Simulation summary

Stillinger-Weber (force field) predicts that ordered Hg0.5Zn0.5Se0.5Te0.5 [R3m] (-1% biaxial strain parallel to (10-10)) has a mean atomic volume of 27.4 Å³ per atom. revPBE predicts that a two-dimensional structure of vanadium(IV) sulfide (uniaxial ΔL/L0 = +3% along the in-plane direction orthogonal to a shortest lattice vector) has a frequency of the lowest Γ-point optical mode (negative values denote imaginary frequencies) of 167.6 cm⁻¹.